Simulation summary

With ωB97X-D3(BJ), we obtain for the transition state of the gas-phase ligand exchange B(CH2CH3)2(CH3) + Zn(C2H5)2 → B(CH2CH3)3 + Zn(C2H5)(CH3) (singlet path, step 2 of 2) a r(B–C) of the scissile bond of 2.17 angstrom, a Mayer bond order for the boron–carbon bond that undergoes cleavage in the reaction of 0.36, a r(Zn–C) of the scissile bond of 2.55 angstrom, a Mayer bond order for the zinc–carbon bond that undergoes cleavage in the reaction of 0.08, a boron–carbon distance for the bond that the reaction forms of 1.63 angstrom and a B-C Mayer bond order (bond formed by the reaction) of 1.08.